When F_i^× in MgHgZnSe3 [#156] (24-atom supercell) is calculated with HSE06 hybrid DFT, the calculated largest gap near EF is 1.407 eV and the calculated energy gap between occupied and unoccupied states is 0.000 eV.
When Ge_Al^× (site 1 of 3) in Al5Ge [#65] (36-atom supercell) is calculated with r2SCAN meta-GGA, the mean outward NN displacement Δr around the defect is 0.027 Å and the largest displacement of a host atom is 0.091 Å.
We ran MACE-MPA-0 (machine-learned potential) on Tl3GaS4 [#97] and found that its highest Gamma-point phonon wavenumber of the calculated cell is 293.0 cm^-1.
We ran HSE03 on a (001) slab of SrPd4Bi2 (thickness: approx. 11 Å, indexing: ordered cell, substitution: Sn for outermost Bi) and found that its calculated Eg is 0.00 eV.